clean amorphous InGaZnO$_{4}$ surface, surface Zn atom (bonded to 3 O, and to F of the adsorbate; 1.6 Å below the adsorbate-free surface's top heavy atom) beside reacted NF3 (split into NO (with O from the slab, on O), F (on In and Zn) and 2 × F (on Ga)), 0.86 nm⁻² coverage; r²SCAN on r²SCAN+rVV10 geometries (remark: one small patch, and a learned potential made the glass; other products may be lower); initial-state Bader charge of Zn (no core hole): 1.34 e; Q$_{Bader}$ of Zn (final state, incl. core-hole charge): 1.92 e